At the r2SCAN on HSE06 geometries level, a B$_{Si}$-Au$_{Si}$ pair in c-elemental silicon (charge +1, spin 1/2, about C3v symmetry, nucleus: Si with 1 B at 2.06 Å and 3 Si at 2.38 to 2.39 Å, 2.06 Å from the atom with the most spin, mean of 3 alike) (remark: sensitive to the k-mesh) shows a Voronoi spin population of the atom of 0.011 electrons.
At the HSE06 ΔSCF on r2SCAN+rVV10 geometries level, a C atom (in C8H13HfO; bonded to 3 H and O) of the adsorbed product of the step O-H* + Hf(MeCp)2Me(OMe) → O-Hf(MeCp)Me(OMe)* + MeCpH on hydroxylated monoclinic HfO$_{2}$ ($\bar{1}$11) facet with 2.3 terminal OH and 2.3 μ-OH groups per nm² (coverage 0.76 per nm²) (remark: not checked against measurements; the product may have lower forms) shows a core-level C 1s binding-energy shift (relative to C bonded to 3 H and O in gaseous Hf(MeCp)2Me(OMe)) of -0.32 eV.
According to LAK on r2SCAN geometries, an O atom (bonded to 3 In and 1 Zn; 2.98 Å from the defect) at interstitial H (charge +1; as a hydroxyl; nearest metals Zn at 2.6 Å, Zn at 2.6 Å, Zn at 2.7 Å, In at 2.9 Å and Ga at 3.1 Å) in amorphous InGaZnO$_{4}$ cooled from the melt at 270 K/ps (remark: such values missed their lab check; a learned potential made the glass) has a ¹⁷O quadrupolar coupling constant C_Q of -2.71 MHz.
According to HSE06, Ge DB with Ge_2O backbonding near the Al$_{2}$O$_{3}$/Ge(001) interface (0.8 Å into the Ge from interface 1, the upper (001) face of Ge against Al2O3) (remark: one site in one model; this method failed its lab check on Si and SiC) has an energy of the 0/-1 charge transition level above the valence-band maximum of germanium of 0.10 eV, a CTL (0/-1) depth below the Ge CBM of 0.57 eV, a (0/-1) charge transition level above the a-Al$_{2}$O$_{3}$ VBM of 2.38 eV and a trap level (0/-1) below E$_{C}$ of a-Al$_{2}$O$_{3}$ of 3.06 eV.
According to scalar-relativistic PBE0, an isolated pair of neutral As and Se atoms (lowest electronic state found, head-on collision, by centre-of-mass energy) (remark: not checked against measurements) has a distance of closest approach at 1 eV of 1.706 Å, a distance of closest approach at 3 eV of 1.646 Å, a distance of closest approach at 10 eV of 1.510 Å, a distance of closest approach at 30 eV of 1.315 Å, a distance of closest approach at 100 eV of 1.049 Å and a distance of closest approach at 300 eV of 0.816 Å.
According to r2SCAN+rVV10, Hf$_{0.5}$Zr$_{0.5}$O$_{2}$ (polar orthorhombic Pca2₁) doped with Al on 6.25% of the cation sublattice and charge-balanced by vacancies on 1.56% of O sites (clamped to the polar phase's (001) plane at -2% biaxial strain, in its own lowest orientation, one quasi-random Hf15Zr15Al2O63 cell) (remark: not checked against measurements) has a total energy relative to the ferroelectric orthorhombic (Pca2_1) film of -18.9 meV per formula unit.
At the ωB97M-V//ωB97X-D3(BJ) level, bond scission in a free GaCl$_{2}$(NSi$_{2}$H$_{6}$) molecule to form GaCl$_{2}$ and NSi$_{2}$H$_{6}$ (remark: not checked against measurements) shows a bond dissociation energy D_0 of 3.89 eV.
According to RPBE//rev-vdW-DF2, CH$_{2}$NH(ads) on HfN(100) with Hf/N termination (remark: the same calculation in rev-vdW-DF2 missed its lab check) has an energy of adsorption (negative = exothermic) of -1.45 eV and a formation energy E$_{f}$ with respect to gaseous CH$_{4}$, NH$_{3}$ and H$_{2}$ of 1.00 eV.
According to r2SCAN, Na2Ca2Ta3O10 in I4/mmm has an a-axis length of 3.950 Å and a c-axis lattice parameter of 28.389 Å. When it is measured, a = 3.887, c = 28.655 Å (Ruddlesden-Popper n = 3).
According to optB88-vdW//rev-vdW-DF2, MoO2Cl2 adsorbed on Mo(110) precovered with 23.2 B per nm² (1.12 nm² cell) (remark: the same calculation in rev-vdW-DF2 missed its lab check on clean surfaces) has an energy of adsorption (negative = exothermic) of -1.92 eV.
At the HSE06 level, oxygen vacancy in amorphous In–Ga–Zn–O (In:Ga:Zn = 1:4:1) (174-atom sample no. 5, Fermi level at the conduction band minimum, against ½O2) (remark: a learned potential made the glass; not checked against measurements) shows a defect formation energy at the lowest-energy site, q = +2 of 2.62 eV and a defect formation energy at the lowest-energy site, q = 0 of 2.03 eV.
At the r2SCAN ΔSCF level, a Zn$_{i}$-S$_{O}$ pair in wurtzite zinc(II) oxide (charge +2, atom: Zn with 5 O at 2.01 to 2.51 Å, 1 S at 2.40 Å and 6 Zn at 2.46 to 2.69 Å, part of the defect) (remark: such values missed their lab check, which had only other elements) shows a Zn 2p BE shift vs. pristine crystal of 2.22 eV, a Zn 2p initial-state CLS vs. defect-free bulk of 2.62 eV and a screening contribution to the Zn 2p binding-energy shift with respect to the pristine crystal of -0.40 eV.
According to HSE06 on r2SCAN geometries, an In atom (neighbours O at 2.11, 2.13, 2.15, 2.21, 2.22 and 2.37 Å; nearest metal Ga at 3.05 Å; 4.21 Å from the defect) at interstitial H (charge 0; as H on metal; nearest metals Zn at 1.7 Å, Ga at 2.5 Å, In at 2.8 Å, Ga at 2.9 Å and In at 2.9 Å) in amorphous multicomponent oxide with In, Ga and Zn cations in a mole ratio of 3:2:1 (remark: a learned potential made the glass; this method's Ga and In couplings were 30 to 70% too small in two measured radicals; the isotropic part lacks core polarization; this form is never the stable one in HSE06) has an isotropic ¹¹⁵In HFCC of -56.5 MHz, a principal value of A(¹¹⁵In) with the smallest magnitude of -54.6 MHz, a ¹¹⁵In A-tensor principal value (middle by absolute value) of -57.2 MHz and a largest-magnitude principal value of the ¹¹⁵In hyperfine tensor of -57.8 MHz.
According to transition-state theory on r2SCAN+rVV10, the reaction [C5H9O2]* + Ru(EtCp)2 → EtCp* + [C5H9O2]Ru(EtCp) (Ru(EtCp)2 = bis(ethylcyclopentadienyl)ruthenium) at a full inhibitor layer of pivalic acid (bound by tBuCOOH + NH2* → C5H9O2* + NH3; 3.4 per nm²), less one molecule per cell, on amorphous Si$_{3}$N$_{4}$ film surface with NH$_{2}$ and NH site densities of 4.3 and 4.3 nm⁻², respectively (1.16 nm² cell, gas at 10 Pa) (remark: not checked against measurements; from a constrained structure, not a true saddle; its edge-sharing tetrahedra may be unusually reactive; one patch of a glass that a learned potential made; the final products' energy is unknown; the slab has a lower form; with estimated vibrations) has a log10(net TOF / s⁻¹) at 150 °C, without competing reactions of -67.4, a log10(net TOF / s⁻¹) at 250 °C, without competing reactions of -54.8 and a log10(net TOF / s⁻¹) at 350 °C, without competing reactions of -46.2.
According to r2SCAN-D4/SMD//B3LYP-D4 with no outer waters, the aqueous conversion of [In(C3H4N2)(H2O)5]³⁺ (octahedral, singlet, ligand bound by 1 ring N, protonated at ring N) to [In(C3H4N2)(H2O)6]³⁺ (pentagonal bipyramidal, singlet, ligand bound by 1 ring N, protonated at ring N) (balanced by liquid water; ligand, in any protonation state: imidazole) (remark: not checked against measurements) has a ΔG°(25 °C) of 14.4 kJ mol⁻¹.
At the B2GP-PLYP-D3(BJ)//ωB97X-D3(BJ) level, bond scission in a free NH$_{2}$OH molecule to form NH$_{2}$ and OH (parent molecule: hydroxylamine) (remark: not checked against measurements) shows a bond dissociation energy D_0 of 2.53 eV.